Simulation summary

r²SCAN predicts that IrSi3As2 [#1] has a static εr of 19.9.